crystal & system & functional & remark & result \\
\hline
bare Ru(0001) facet & reaction C5H5* + H* → CpH (ligand's removal by adsorbed hydrogen; following CpH → C5H5* + H*), 1.01 nm² cell & rev-vdW-DF2//r²SCAN+rVV10 & not checked against measurements & activation energy 0.83 eV; E$_a$,rev (from adsorbed products) 0.23 eV; maximum uphill energy along the full pathway through desorption, from any state to any later one 2.90 eV \\
HfF$_4$(100) with a single extra HfF$_4$ formula unit & ligand transfer F* + Si(CH3)4 → CH3* + SiF(CH3)3, which hands CH3 to the added Hf atom (originally bonded to 6 F), 1.52 nm² cell & HSE06-D3(BJ)//r²SCAN+rVV10 & r2SCAN+rVV10 missed its lab check on barriers & E(TS) − E(adsorbed state) 1.58 eV; E$_{TS}$ − E$_{separated}$ reactants 1.09 eV; reverse activation barrier relative to the adsorbed products 1.35 eV; effective activation energy E$_a$,eff (largest uphill climb from any state to a later one, desorption included) 1.58 eV \\
methylated amorphous SiO2 (a model of SiOCH), with 2.8 Si-CH3 and 1.4 OH per nm² & reaction O-H* + SiH(NMe2)3 → O-Si(NMe2)3* + H2 (SiH(NMe2)3 = tris(dimethylamino)silane), 1.45 nm² cell & r²SCAN+rVV10 & this method missed its lab check on barriers; one patch of a glass that a learned potential made; the slab may have a lower form & surface reaction barrier starting from the adsorbed state 1.79 eV; energy of the transition state with respect to the separated reactants 0.91 eV \\
H-terminated Si(001)-(2×1) with one subsurface Ge atom directly below the reaction site & reaction PH3(g) + H* → PH2* + H2(g) (exchange with a surface group; the two bonds swap partners) at a surface Si atom, 2.36 nm² cell & r²SCAN+rVV10 & not checked against measurements & barrier height referenced to the adsorbed state 2.09 eV; E$_{TS}$ − E(separated reactants) 1.89 eV; E$_a$,rev (from adsorbed products) 2.19 eV; maximum uphill energy along the full pathway through desorption, from any state to any later one 2.09 eV \\
amorphous MoO$_3$, OH coverage 4.1 nm⁻² (native MoOx model) & reaction C3H9Si* + H2 → C3H10Si + H* at a full inhibitor layer of (dimethylamino)trimethylsilane (bound by SiMe3(NMe2) + H* → SiC3H9* + C2H7N; 2.7 per nm²), 1.46 nm² cell & HSE06-D3(BJ)//r²SCAN+rVV10 & r2SCAN+rVV10 missed its lab check on layers' densities and losses; one patch of a glass that a learned potential made & surface reaction barrier starting from the adsorbed state 2.36 eV; energy of the transition state with respect to the separated reactants 2.36 eV; E(adsorbed products) − E(separated reactants) 0.94 eV; ΔE, separated reactants → separated products 1.53 eV; overall energy change from isolated reactants to isolated products (with annealing of the surface) 1.08 eV; energy of desorption of the volatile product 0.59 eV \\
Si(110), with one H on each top Si atom & etch step (*Si)(*SiH)SiCl2 + HCl(g) → (*SiH)SiCl3 + *SiH (HCl breaking the Si-Si back bond; once the site has reacted with 1 HCl), 1.25 nm² cell & HSE06-D3(BJ)//r²SCAN+rVV10 with a CCSD(T) cluster correction & r2SCAN+rVV10 missed its lab check on barriers & E$_{act}$ (adsorbed reactants → TS) 2.01 eV; energy of the transition state with respect to the infinitely separated reactants 1.79 eV; reverse barrier height 3.72 eV \\
a-Si$_3$N$_4$ surface bearing 4.3 NH$_2$ groups and 4.3 NH groups per nm² & reaction C6H5S* + H2 → PhSH + H* at a full inhibitor layer of benzenethiol (bound by PhSH + NH2* → C6H5S* + NH3; 3.4 per nm²), 1.16 nm² cell & r²SCAN+rVV10 & this method missed its lab check on layers' densities and losses; its edge-sharing tetrahedra may be unusually reactive; one patch of a glass that a learned potential made; the slab has a lower form & surface reaction barrier starting from the adsorbed state 2.21 eV; energy of the transition state with respect to the separated reactants 2.15 eV; E(adsorbed products) − E(separated reactants) 0.30 eV; ΔE, separated reactants → separated products 1.06 eV; energy of desorption of the volatile product 0.75 eV \\
amorphous SiCN:H dielectric whose H atomic fraction is 39% (represented by Si$_{36}$N$_{22}$C$_{28}$H$_{54}$) & reaction Si-C + HBr → Si-Br + H-C of one molecule with one Si-C bond, at the bond with the lowest transition state found & r²SCAN+rVV10 & barely checked against measurements; the glass is a bond-switching model; probably about 0.2 eV too low, to judge by coupled cluster on molecules; the molecule may have easier ways to react & E$_a$ (from the molecule's lowest state next to the bond) 0.32 eV \\
a-HfO$_2$ slab with 6.7 surface OH per nm² & reaction MoF6 → MoF5* + F* (with one of the surface's O pulled off it and onto the Mo in the product's settled form), 1.19 nm² cell & rev-vdW-DF2//r²SCAN+rVV10 & r2SCAN+rVV10 missed its lab check on barriers; a higher saddle may lie on the way; includes a rearrangement of the surface; one patch of a glass that a learned potential made; other bonds change too & surface reaction barrier starting from the adsorbed state 0.50 eV \\
stepped 4H-SiC(0001) surface with bilayer steps, H-terminated except at the reaction site & reaction SiH3* + H* → SiH2* + H2(g) (elimination from an adsorbed fragment; the group's H leaves with the other site's H, and its Si atom bonds to that site) at two neighbouring atoms of a step's edge (C-SiH3 and C-H), 2.62 nm² cell & ωB97M-V//r²SCAN+rVV10 & not checked against measurements & activation barrier from the start of the path 3.61 eV; E$_a$,rev (from adsorbed products) 1.10 eV \\
AlN(0001), with NH2 on three in four of the top Al atoms and NH3 on the rest & reaction N-H* + MoF6 → N-MoF5* + HF, 1.00 nm² cell & ωB97M-V//r²SCAN+rVV10 & r2SCAN+rVV10 missed its lab check on barriers; a lower path may exist; a proton moves first, over the path's highest saddle; includes a surface proton's move; other bonds change too; the polar slab has an unscreened field & surface reaction barrier starting from the adsorbed state 0.52 eV \\